We ran revPBE+D3 on orthorhombic CuGeO3 and found that its ε_inf is 5.61. Measurements on CuGeO3 (Pmma) find an electronic permittivity of 3 (along y). We ran revPBE on calciotantite (CaTa4O11) and found that its ε_inf is 5.14.